Ru2Co2Ni (space group P2/m), -2% biaxial strain in the (001) plane | rev-vdW-DF2 | net moment 0.71 μB/atom